Calculated properties

We ran r²SCAN+rVV10 on Sr5InSe6 (space group C2/m) and found that its electron mass (at 7° from the normal to the bc plane) is 4.6 m_e, its electron mass (along b) is 6.3 m_e and its electron mass (at 7° from c) is 7.7 m_e. We ran r2SCAN on monoclinic Gd(SH)S (space group No. 11) and found that its electron mass (at 3° from a) is 1.2 m_e, its electron mass (at 3° from the normal to the ab plane) is 1.7 m_e and its electron mass (along b) is 1.7 m_e.